Relaxed structures from a DFT study of a kink in the step along [001] on the (110) surface of Ta (Im-3m); unreconstructed, from the vicinal (10 5 -1) surface with kinks 8.2 Å apart and terraces 7.0 Å wide

They can include metastable forms, forms that only their symmetry keeps from distorting, and reference structures, such as a clean host or a free molecule. Many lattices were held, and may come from another functional.

A slab (16 Ta atoms), relaxed in PBEsol:
16
Lattice="3.2824 0 0 0 7.3397 0 0 0 23" pbc="T T F"
Ta 2.462 5.481 6.281
Ta 0.821 0.3 6.761
Ta 2.462 2.483 7.451
Ta 0.821 4.734 8.23
Ta 2.462 6.967 8.917
Ta 0.821 1.815 9.633
Ta 2.462 4.011 10.413
Ta 0.821 6.24 11.169
Ta 2.462 1.1 11.831
Ta 0.821 3.329 12.587
Ta 2.462 5.525 13.367
Ta 0.821 0.372 14.083
Ta 2.462 2.605 14.77
Ta 0.821 4.857 15.549
Ta 2.462 7.039 16.239
Ta 0.821 1.859 16.719

A slab (40 Ta atoms), relaxed in PBEsol:
40
Lattice="8.5279 0 0 1.8951 7.0908 0 0 0 23.4" pbc="T T F"
Ta 7.489 4.805 6.308
Ta 4.413 5.6 6.58
Ta 9.78 6.436 6.746
Ta 4.747 0.181 6.917
Ta 1.558 1.004 7.178
Ta 6.941 1.912 7.477
Ta 3.762 2.695 7.736
Ta 9.182 3.589 7.999
Ta 5.99 4.445 8.414
Ta 2.834 5.3 8.665
Ta 8.214 6.156 8.923
Ta 5.05 7.009 9.198
Ta 8.52 0.761 9.475
Ta 5.362 1.591 9.779
Ta 2.196 2.428 10.057
Ta 7.587 3.267 10.399
Ta 4.414 4.111 10.69
Ta 9.79 4.969 10.99
Ta 6.639 5.819 11.301
Ta 3.47 6.674 11.582
Ta 6.953 0.417 11.818
Ta 3.784 1.272 12.099
Ta 0.633 2.121 12.41
Ta 6.009 2.98 12.71
Ta 2.836 3.824 13.001
Ta 8.227 4.663 13.343
Ta 5.061 5.5 13.621
Ta 1.903 6.33 13.925
Ta 5.373 0.082 14.202
Ta 2.209 0.935 14.477
Ta 7.589 1.79 14.735
Ta 4.433 2.646 14.986
Ta 1.241 3.502 15.401
Ta 6.661 4.396 15.664
Ta 3.482 5.179 15.923
Ta 8.865 6.086 16.222
Ta 5.676 6.91 16.483
Ta 0.643 0.655 16.654
Ta 6.01 1.491 16.82
Ta 2.934 2.286 17.092

A slab (12 Ta atoms), relaxed in PBEsol:
12
Lattice="3.2824 0 0 0 7.3397 0 0 0 20.1" pbc="T T F"
Ta 2.462 2.519 6.291
Ta 0.821 4.682 6.788
Ta 2.462 6.891 7.455
Ta 0.821 1.799 8.262
Ta 2.462 4.029 8.914
Ta 0.821 6.24 9.62
Ta 2.462 1.099 10.48
Ta 0.821 3.31 11.186
Ta 2.462 5.541 11.838
Ta 0.821 0.448 12.645
Ta 2.462 2.658 13.312
Ta 0.821 4.82 13.809

A slab (31 Ta atoms), relaxed in PBEsol:
31
Lattice="8.5279 0 0 1.8951 7.0908 0 0 0 20.8" pbc="T T F"
Ta 8.438 1.506 6.311
Ta 5.359 2.287 6.593
Ta 2.202 3.127 6.768
Ta 7.581 3.961 6.94
Ta 4.396 4.79 7.197
Ta 9.762 5.712 7.49
Ta 6.606 6.487 7.741
Ta 1.589 0.289 8.013
Ta 6.933 1.155 8.435
Ta 3.777 2 8.691
Ta 9.157 2.855 8.939
Ta 5.99 3.705 9.197
Ta 2.818 4.564 9.467
Ta 8.199 5.399 9.783
Ta 5.051 6.245 10.044
Ta 0 0 10.4
Ta 5.372 0.846 10.756
Ta 2.224 1.692 11.017
Ta 7.605 2.526 11.333
Ta 4.433 3.386 11.603
Ta 1.266 4.236 11.861
Ta 6.646 5.091 12.109
Ta 3.49 5.936 12.365
Ta 8.834 6.802 12.787
Ta 3.817 0.604 13.059
Ta 0.661 1.379 13.31
Ta 6.027 2.301 13.603
Ta 2.842 3.129 13.86
Ta 8.221 3.964 14.032
Ta 5.064 4.804 14.207
Ta 1.985 5.584 14.489
